Simulation summary

compound, space group, functional, remark, result, measured
RbLiPaCl6, P-31c, r2SCAN+rVV10, -, magnetization 0.041 T, -
La2Co, C2/m, r2SCAN+rVV10, -, La 5d projected DOS at the Fermi level (states/eV per La atom) 0.53; La 4f projected DOS at the Fermi level (states/eV per La atom) 0.058; Co 3d projected DOS at the Fermi level (states/eV per Co atom) 0.33, -
MgPd5Zn2, I4/mmm, DFT-r2SCAN, "metallic, and in good metals electrons carry most of the heat", "κ_e (Wiedemann–Franz, 300 K) 99 W/(m K); K/μ 2.75; speed of sound (longitudinal) 4.76 km/s; transverse speed of sound 2.36 km/s; mean sound speed 2.64 km/s; characteristic Debye temperature Θ 322 K; κ_L,min 0.88 W/(m K)", -
MnZr4S8, F-43m, DFT-HSE06, -, calculated band-gap energy 0.00 eV, -
Y2Cu2O5, Pnma, r2SCAN shifted to the HSE06 gap, -, RI (long-wavelength limit) 2.14; high-frequency dielectric constant ε_∞ 4.59; 589 nm refractive index 2.39; birefringence in the long-wavelength limit 0.140; birefringence at 589 nm 0.333; direct absorption onset at α = 1 μm⁻¹ 2.49 eV, -
Th(SO4)(OH)2, Pnma, DFT-r2SCAN, -, density of states effective mass for electrons 27 m_e; N_c at 300 K 3.5e+21 cm^-3; energy difference between the first and second conduction bands 0.00 eV; effective mass of holes 4.0 m_e; hole DOS mass m_dh 7.6 m_e; effective density of states in the valence band at 300 K 5.3e+20 cm^-3, -
CrZrSnO6, P42nm, r2SCAN+U, -, density of states effective mass for electrons 12 m_e; N_c at 300 K 1e+21 cm^-3; energy separation to the next conduction band of the same spin 0.00 eV; effective mass of holes 5.9 m_e; hole DOS mass m_dh 3.9 m_e; effective density of states in the valence band at 300 K 1.9e+20 cm^-3, -
Cs3MnBr7, P4/mbm, r2SCAN+U+rVV10, -, magnetization 0.088 T, -
CuAlTe2, Pm, DFT-r2SCAN, -, "bandgap (r2SCAN, SOC not included) 1.11 eV", "CuAlTe2 (chalcopyrite, I-42d): band gap 2.06 eV (300 K)"
Ti4VGe3, I4/mcm, DFT-r2SCAN, -, average Ti Bader charge 1.10 e; average V Bader charge 0.58 e; average Ge Bader charge -1.66 e, -
cubic perovskite cesium cadmium fluoride, Pm-3m, DFT-r2SCAN, -, density of states effective mass for electrons 0.43 m_e; N_c at 300 K 7e+18 cm^-3; energy difference between the first and second conduction bands 3.87 eV; effective mass of holes 1.1 m_e; hole DOS mass m_dh 7.0 m_e; effective density of states in the valence band at 300 K 4.7e+20 cm^-3, -
LiVOsSi, F-43m, r2SCAN shifted to the HSE06 gap, -, RI (long-wavelength limit) 4.98; high-frequency dielectric constant ε_∞ 24.8; 589 nm refractive index 5.61; direct absorption onset at α = 1 μm⁻¹ 1.54 eV; calculated absorption threshold measured from the band-gap energy 0.63 eV; direct absorption onset at α = 10 μm⁻¹ 1.56 eV, -
Cs3(NH3)4F3, I-43d, DFT-r2SCAN, -, ⟨V_Bader⟩(Cs) 35.6 Å^3; ⟨V_Bader⟩(N) 19.9 Å^3; ⟨V_Bader⟩(H) 2.9 Å^3; ⟨V_Bader⟩(F) 16.2 Å^3, -
RbSnIO6, P6322, DFT-r2SCAN, -, ⟨V_Bader⟩(Rb) 27.3 Å^3; ⟨V_Bader⟩(Sn) 10.4 Å^3; ⟨V_Bader⟩(I) 8.7 Å^3; ⟨V_Bader⟩(O) 16.4 Å^3, -
C14H10N4O4, P-1, DFT-HSE06, -, calculated band-gap energy 4.13 eV, -
Ba3Rh2O7, I4/mmm, DFT-r2SCAN, -, CIELAB lightness L* 57; CIELAB a* -5; yellowness (b*) 13; C*_ab 14, -